Simulation summary

Sc4PtGa3 (Pmm2); r²SCAN; formation energy from the elements: -0.84 eV atom⁻¹
NaPd2Te3 (P-3m1); r²SCAN; formation energy from the elements: -0.54 eV atom⁻¹
Ba<sub>6</sub>CeO<sub>8</sub> (#225); HSE06; calculated E<sub>g</sub>: 4.15 eV
Co<sub>3</sub>Ni<sub>7</sub> (#12); r2SCAN, Reuss's bound at 300 K; r2SCAN Reuss-averaged bulk modulus at 300 K: 205.4 GPa
Na<sub>2</sub>BeSnS<sub>4</sub> (#82); HSE06; calculated direct band gap: 3.53 eV; ρ: 2.77 g/cm³; decomposition energy (negative if stable): 22 meV atom⁻¹
TlP (F-43m); r²SCAN; magnetic moment: 0.00 μ_B/atom
Fe<sub>2</sub>MnSi (#225); phonons alone in PBEsol, with the spins held in order, at 300 K; electron mean free path due to electron-phonon scattering at 300 K: 1.6 nm; phonon contribution to the electrical resistivity at 300 K: 89.93 micro-ohm cm
SrAuO2 (C2/m); an optimally tuned hybrid (PBE-based); tuned percentage of short-range HF exchange: 23.4 %; spread Ω of the Wannier function used in the optimal tuning: 1.19 Å²
ZrTiC (Imma); PBEsol; magnetic moment: 0.00 μ_B/atom
CaBiO<sub>3</sub> (#14); HSE06; calculated direct band gap: 2.25 eV
BaPt2SnBi (P21/m); r²SCAN; ratio of the second-largest to the largest principal plasma energy: 0.90; solar absorptance α<sub>s</sub> (flat surface): 42 %; T<sub>vis</sub> (daylight, 10 nm thick film): 35 %; LSPR quality factor −ε′/ε″ (λ = 633 nm): 0.28; power reflection coefficient at 633 nm: 57 %; variation of reflectance R with polarisation at 633 nm: 13 points
δ-LiV2O5 (Cmcm); HSE06+D3; magnetic moment: 0.12 μ_B/atom